Computed values

Calculations on the reaction C2H4* + O* → CH2CH* + OH* on Ir(100) with rev-vdW-DF2 (remark: not checked against measurements) yield a reaction energy (each species adsorbed separately) of -0.43 eV.
With rev-vdW-DF2 on r²SCAN+rVV10 geometries, we obtain for the reaction La-O + CH3OH → La-OCH3 + H-O of one molecule with one La-O bond in LaAlO3 in the amorphous state (average of 3 typical bonds) (remark: the same calculation in r2SCAN+rVV10 missed its lab check on reaction energies; a learned potential made the glass; the search is unsure in glasses with a metal; many such bonds gave no path; at some sites the attacked bond doesn't fully break; at some sites it includes a lasting rearrangement of the glass) a reaction energy (from the free gas and the empty glass, negative if favourable) of 1.71 eV.